Computed values

At the LAK on r²SCAN geometries level, a Zn atom (neighbours O at 1.91, 1.97, 2.04 and 2.41 Å; H at 1.81 Å; nearest metal Zn at 2.83 Å; 1.81 Å from the defect) at an O vacancy holding two H (charge +1; as two H on metals; the missing O was bonded to 1 In and 3 Zn; nearest metals In at 1.9 Å, Zn at 2.1 Å, Zn at 2.2 Å, Zn at 2.4 Å and In at 3.3 Å) in amorphous In-Zn oxide (In:Zn = 1:3) (remark: a learned potential made the glass; the structure isn't a minimum in HSE06; this form is never the stable one in HSE06) shows a s-orbital spin population in the atom's PAW sphere of -0.012 electrons, a p-orbital spin population in the atom's PAW sphere of -0.002 electrons and a l = 2 spin population in the atom's PAW augmentation sphere of 0.064 electrons.

At the B3LYP-D4/C-PCM level, Ge–Si bond cleavage in GeH(SiH3)2-SiH3 (a cluster model of SiGe) by OH⁻ in aqueous solution (1 M etchant, +3 explicit H2O, direct reaction, no adduct formed) (remark: this method missed its lab check; ωB97M-V's barriers for Ge and SiGe are far above those from measured etch rates) shows a G(top) − G(bottom) at 25 °C for the two points that set the ωB97M-V barrier of 127.8 kJ/mol.

According to B2GP-PLYP-D3(BJ)//ωB97X-D3(BJ), gaseous OsF5⁻ (quintet, anion of: osmium pentafluoride) has a quintet-to-triplet electronic energy change of 0.43 eV.

At the DFT-r2SCAN level, P interstitial migration in Ir (Fm-3m, #225) (highest-energy TS for 3D migration, P neighbors: 4 Ir) (remark: rough, from a coarse k-mesh) shows an Ω_rel of 22.0 Å³.

At the r²SCAN+rVV10 level, a free-standing (111) film of 3 cation layers cut from polar orthorhombic (Pca21) ZrO2 (polar axis c, bare) (remark: not checked against measurements) shows an eff. coordination no., cation layer 1 from the positive-polarization side of 5.5, an eff. coordination no., cation layer 2 from the positive-polarization side of 6.7 and an eff. coordination no., cation layer 3 from the positive-polarization side of 5.7.

At the harmonic transition-state theory on optB88-vdW//rev-vdW-DF2 level, SiH3OH(a) → SiH3(a) + OH(a) on the molybdenum (321) surface (remark: the same calculation in rev-vdW-DF2 missed its lab check on barriers; it probably has a faster way to split) shows a decadic logarithm of the forward rate coefficient in s⁻¹ at 200 °C of 10.2, a decadic logarithm of the forward rate coefficient in s⁻¹ at 300 °C of 10.7, a decadic logarithm of the forward rate coefficient in s⁻¹ at 400 °C of 11.0, a log10 kb (s⁻¹ per site, unit coverages) at 300 °C of -0.3 and a reactive sticking coefficient at 300 °C (log10) of 0.0.

According to DFT-HSE06, missing O atom near the interface of amorphous Al2O3 with amorphous SiO2 (at a depth of 5.2 Å in amorphous Al2O3 from interface 1, 4-fold coordinated by Al) (remark: one site in one model; includes a wider rearrangement of the stack; not converged with the cell's size; this method missed its lab check) has an effective electron correlation energy, U_eff, of the defect in charge state 0 of 1.49 eV.

According to DFT-PBEsol, Zr-doped anatase TiO2 (1 Zr replacing Ti per 8 f.u.) ((001) film at +2% biaxial strain, space group P2, the ideal anatase cell's axes a ≤ b, single domain at 0 K and fixed strain) (remark: the same calculation in r2SCAN+rVV10 missed its lab check; the cell is polar, so this may be a frozen ferroelectric's response) has an average static dielectric constant of 73.6, a static dielectric constant εs normal to the film plane of 35.4, a static dielectric constant along a of 92.7, a static dielectric constant along b of 92.7 and a static dielectric tensor component εcc of 35.5.

According to PBEsol + defect scattering theory, a Mo-on-Si substitution (Mo_{Si}) in TiSi2 (Fddd, #70) (lattice parameters ordered a < b < c) (remark: not checked against measurements) has a Tr(Δρ0)/(3c) (c → 0) of 29.8 μΩ cm per at.%.

At the ωB97X-D3(BJ) level, gaseous SiBrI3⁻ (doublet, anion of: bromotriiodosilane) shows a zero-point vibrational energy of 0.093 eV, a harmonic wavenumber of the lowest-frequency vibration of 36 cm^-1 and a highest harmonic frequency ω_max of 396 cm^-1.

According to RPBE//rev-vdW-DF2, adsorbed CH2CO on Ru(10-15) (remark: the same calculation in rev-vdW-DF2 missed its lab check on binding energies) has a harmonic free energy of adsorption at 10 Pa and 200 °C of 0.11 eV, a harmonic free energy of adsorption at 10 Pa and 300 °C of 0.39 eV and a harmonic free energy of adsorption at 10 Pa and 400 °C of 0.67 eV.

According to scalar-relativistic CCSD(T), a free pair of neutral hydrogen and scandium atoms (spin-polarized (unrestricted), lowest state found) (remark: unlike r2SCAN's) has a net unpaired electron count at an internuclear distance of 0.3 Å of 0.00, a net unpaired electron count at an internuclear distance of 0.35 Å of 0.00 and a net unpaired electron count at an internuclear distance of 1.4 Å of 0.00.

At the DFT-PBEsol level, Li-Si co-doped wurtzite AlN with 2.08% Li and 4.17% Si on the cation sites (zero pressure, one Al45Si2LiN48 SQS, single-domain state) (remark: not checked against measurements) shows a piezoelectric constant e33 of 1.61 C m⁻², a piezoelectric constant e31 of -0.64 C m⁻², a piezoelectric constant e15 of -0.34 C m⁻² and a piezoelectric modulus e31,f of a laterally clamped film of -1.13 C m⁻².

According to DFT-HSE06, S on Mo's site in free-standing monolayer MoS2 (2H) under 2% biaxial compression (remark: not checked against measurements) has a formation energy when neutral (from α-S and bcc Mo) of 7.63 eV, an E_form of the neutral defect, Mo-rich of 9.07 eV and an E_form of the neutral defect, S-rich of 4.75 eV.

According to transition-state theory on rev-vdW-DF2//r²SCAN+rVV10, the reaction O-H* + SnCl4 → O-SnCl3* + HCl on a-SiO2 in the dried state (surface concentration of free OH: 1.4/nm²) with Si sites that are strained and exposed (1.45 nm² surface unit cell, gas-phase pressure of 10 Pa) (remark: this method missed its lab check on sticking probabilities; one patch of a glass that a learned potential made; the slab has a lower form; with estimated vibrations) has a log10(r_net / s⁻¹) per site at 150 °C, competing reactions neglected of -3.6, a log10(r_net / s⁻¹) per site at 250 °C, competing reactions neglected of -2.9, a log10(r_net / s⁻¹) per site at 350 °C, competing reactions neglected of -2.4 and a log10(r_net / s⁻¹) per site at 450 °C, competing reactions neglected of -2.0.

According to transition-state theory on rev-vdW-DF2//r²SCAN+rVV10 (no better than guessing on published processes), the initial uptake of RuO4 with no inhibitor on bare Ru(0001) versus amorphous HfO2 with 6.7 F per nm² (precursor at 10 Pa) (remark: this method missed its lab check on sticking probabilities; first steps on ideal surfaces, not a film's selectivity; one patch of a glass that a learned potential made; the limits are for a further step that takes 1 s or no time; the slab has a lower form; this approach missed its lab check on selectivity; uptake on Ru(0001) may be too high) has a lower limit of log10 of the uptake rate on Ru(0001) over that on fluorinated HfO2 (150 °C) of 15.3, a lower limit of log10 of the uptake rate on Ru(0001) over that on fluorinated HfO2 (250 °C) of 13.2, a lower limit of log10 of the uptake rate on Ru(0001) over that on fluorinated HfO2 (350 °C) of 11.7, a upper limit of log10 of the uptake rate on Ru(0001) over that on fluorinated HfO2 (150 °C) of 25.0, a upper limit of log10 of the uptake rate on Ru(0001) over that on fluorinated HfO2 (250 °C) of 23.4 and a upper limit of log10 of the uptake rate on Ru(0001) over that on fluorinated HfO2 (350 °C) of 22.3.

According to r²SCAN with HSE06 band edges, a F-on-O substitution (F_{O}) in ordered Hf0.5Zr0.5O2 (Cmmm, #65) (occupying the 4g lattice site, which has 1 hafnium and 2 zirconium nearest neighbours at 2.10 Å on average) (remark: a further charge may be stable; this method missed its lab check) has a most positive thermodynamically stable charge state of 1 e and a lowest stable charge state q of 0.00 e.

According to a mean-field microkinetic model on optB88-vdW//rev-vdW-DF2 (worse than guessing on published processes), NiSi-on-NiSi(111) thermal ALD (Ni/Si-terminated starting surface, NiCl2 pulse then SiH3Cl pulse) (doses: 10 Pa for 2 s then 100 Pa for 10 s, with 5 s purges) (remark: this model missed its lab check; growth from the precursor alone may be false; some by-products' volatility is assumed; no growth of NiSi, with solid NiCl2 favoured; that may be false, as this functional puts deposition too far uphill; not yet steady) has a net areal density of Ni atoms added per cycle at 100 °C of 0.0087 atoms/nm² and a net areal density of Si atoms added per cycle at 100 °C of 0.00 atoms/nm².

At the r²SCAN on r²SCAN+rVV10 geometries level, an O atom (in C5HF6O2, which has no bond to the surface; bonded to C; accepting an H bond from N; one of 2 alike) of reacted hexafluoroacetylacetone (enol) (split into C5HF6O2 (with no bond to the surface) and H (on N)) on amorphous Si3N4 with 4.3 NH2 and 4.3 NH per nm² (coverage 0.86 per nm²) (remark: one small patch, and a learned potential made the glass; the surface is metastable, as it has a lower form; other products may be lower) shows a ground-state QTAIM charge of O of -1.19 e, an O Bader charge (core-hole state, incl. hole charge) of -0.72 e, an adsorbate's uptake of Bader electrons in response to core ionisation (overstates the charge transfer) of 0.09 and a spread of initial-state O 1s binding-energy shifts over like sites (maximum minus minimum) of 0.12 eV.

At the r²SCAN+rVV10 level, the reaction Si-CH3 + HF → Si-F + CH4 of one molecule with one Si-CH3 bond in hydrogenated amorphous silicon carbonitride (a-SiCN:H, 39 at.% H, Si36N22C28H54 cell) (at one 1.87 Å bond picked as typical, with the attacked Si bonded to 1 H and 3 C, and the leaving C to 3 H and 1 Si at angles of 105°, 113° and 114° to the bond, in the product) (remark: the glass is a bond-switching model) shows a distance from the molecule-derived F to the attacked Si site of 1.62 Å.

At the r²SCAN+rVV10 on rescaled rev-vdW-DF2 geometries level, arsenic substituted for one aluminum atom 2.7 Å beneath the aluminum-terminated (110) surface of gamma TiAl (reference cell for Miller indices: 4 atoms) (remark: the same calculation in rev-vdW-DF2 missed its lab check on pure metals; the slab may have a lower magnetic state) shows a ΔE for host + AsH3(g) → host with As in place of one Al + 3/2 H2(g) + Al(s) of -0.87 eV and a seg. energy (ref. like site at depth 5.5 Å, negative favors this site) of 0.11 eV.

According to PBE0-D3(BJ)/SMD//B3LYP-D4, the aqueous cleavage of the Si-N bond of Si(NHSiH3)(OSiH3)(OH)-NHSiH3 (a cluster model of silicon oxynitride) by water (helped by H3PO4) (3 further explicit waters, etchant at 1 mol/L, associative path) (remark: this method missed its lab check; ωB97M-V's Si-N barriers are far below those from measured etch rates) has a Δ‡G at 25 °C (greatest increase from the reactants or any preceding local minimum) of 51.5 kJ/mol and a log10 of the per-bond transition state theory rate in s⁻¹ at 25 °C in 1 M etchant of 3.8.

According to r²SCAN on r²SCAN+rVV10 geometries, reacted CF3COOH (split into C2F3O2 (on Hf) and H (on O)) on OH-terminated amorphous HfO2 (6.7 OH nm⁻²) (adsorbed at an areal density of 0.84/nm²) (remark: one small patch, and a learned potential made the glass; other products may be lower) has a vacuum level with the adsorbate relative to that of the adsorbate-free surface of 0.06 eV.

According to r²SCAN on HSE06 geometries, an interstitial F atom adjacent to Zn at a substitutional site (F_{i}–Zn_{Si}) in Si (charge +1, spin 1, about Cs symmetry, nucleus: Si with 4 Si at 2.36 to 2.37 Å, 3.69 Å from the atom with the most spin, mean of 6 alike) (remark: the ground state is unsure; not fully relaxed; sensitive to the k-mesh; the isotropic part lacks core polarization) has a ²⁹Si Fermi contact term of -5.17 MHz and a ²⁹Si anisotropic hyperfine parameter b (with A∥ = a + 2b) of -1.82 MHz.

According to r²SCAN-D4//ωB97X-D3(BJ), gaseous SbH2F (name: fluorodihydridoantimony) (remark: not checked against measurements) has a vertical IE of 10.19 eV, a first adiabatic ionization energy (cation relaxes to a rearranged structure) of 9.36 eV, an EA_ad of 0.49 eV and an E(neutral) − E(anion) at the anion's equilibrium geometry of 1.93 eV.

According to CCSD(T)//ωB97X-D3(BJ), the dissociative attachment process e + IrCl2(NH2) → Cl⁻ + IrCl(NH2) in the gas phase (remark: not checked against measurements; includes a large, rough spin-orbit shift; a ground state's spin is unsure; spin-contaminated) has a thermodynamic threshold energy at 0 K of -0.39 eV.

According to r²SCAN-D4/SMD//B3LYP-D4, the aqueous cleavage of the Si-C bond of Si(CH2SiH3)2F-CH2SiH3 (a cluster model of SiC or SiCO) by HF (3 further explicit waters, etchant at 1 mol/L, associative path) (remark: this method missed its lab check; the change with temperature is unreliable) has a log10 of the per-bond transition state theory rate in s⁻¹ at 80 °C in 1 M etchant of -10.9.

According to DFT-HSE06, interstitial molecular O2 in amorphous indium zinc oxide (In:Zn = 1:5) (at a site beside a void where it rests at charge 0 as a triplet O2 molecule, with O bonded to In at 2.62 Å, and O bonded to Zn at 2.44 Å, Fermi level at the conduction band minimum, against O2 gas) (remark: a learned potential made the glass; not checked against measurements, and a related check on crystals missed; without dispersion; one site in one model) has a formation energy in charge state 0 of 1.11 eV.

According to r²SCAN+rVV10, AlMe2Cl adsorbed on bare amorphous Al2O3 (associative (non-dissociative) adsorption at 0.90 nm⁻²) (remark: not checked against measurements; one small patch, and a learned potential made the glass; counts from the monomer, though the vapour can be largely dimers; at best metastable, as a reacted form is lower in r2SCAN+rVV10) has an E_ads (negative for stable adsorption) of -2.85 eV.

According to HISS, nitrogen substituting for oxygen together with added hydrogen near the amorphous Al2O3/amorphous InGaZnO4 interface (2.7 angstroms inside the InGaZnO4 (amorphous) from interface 2) (remark: one site in one model; a metastable level in HSE06; the same calculation in HSE06 missed its lab check) has an Et − Ev (+1/0), a-InGaZnO4 of 1.55 eV.

At the transition-state theory on rev-vdW-DF2//r²SCAN+rVV10 level, the reaction Hf(NMe2)3* → Hf(NMe2)2* + NMe2* (further dissociation; following Hf(NMe2)4 → Hf(NMe2)3* + NMe2*; the grafted Hf is bonded to one N of the surface) on TiN(100) surface without adsorbates (A = 1.16 nm² per surface cell) (remark: not checked against measurements; its electronic state is in doubt) shows a log10 of k in 1/s for the activated step at a temperature of 100 °C of -9.5, a log10 of k in 1/s for the activated step at a temperature of 200 °C of -4.7, a log10 of k in 1/s for the activated step at a temperature of 300 °C of -1.6 and a log10 of k in 1/s for the activated step at a temperature of 400 °C of 0.6.

At the r²SCAN+rVV10 level, the etch step (*Ge)2(*GeH)GeH + HF(g) + NH3(g) → (*Ge)2(*GeH)GeF + H2(g) + NH3(g) (HF replacing H, with NH3 as the proton's relay) on H-terminated Ge(100)-(2×1) (one H per dimer atom) (simulation cell of 1.28 nm²) shows an outward dipole moment of the cell at the TS relative to the unreacted surface of 0.28 e Å, a charge q on the reacting Ge at the TS geometry by Hirshfeld partitioning of 0.18 e, a charge q on the reacting F at the TS geometry by Hirshfeld partitioning of -0.27 e, a charge q on the reacting N at the TS geometry by Hirshfeld partitioning of -0.10 e and a Δμ⊥ per cell (outward positive, post-step minus pre-step surface, any gas product gone) of -0.22 e Å.